Q: What does optB88-vdW//rev-vdW-DF2 give for C6H6-precovered Mo(110) (1.1 C6H6 per nm²) with adsorbed NH2 (in-plane cell area 1.75 nm²) (remark: the same calculation in rev-vdW-DF2 missed its lab check on clean surfaces; the clean surface's cell may differ in width)?
A: The change in adsorption energy relative to the clean surface (positive = weaker binding) is 0.07 eV.